Calculated properties

Compound; Theory; Area-specific resistance (ASR) [fΩ m²]
(31-40) grain boundary in ruthenium containing a monovacancy at its compressed site; LDA (SIESTA, on a learned potential's structure, single-ζ); 0.7274
Σ = 3 (112) boundary in tungsten with Si_W at the site of small free volume; LDA (SIESTA, unrelaxed, basis: double-ζ polarised, transmission mesh ang: 120); 1.949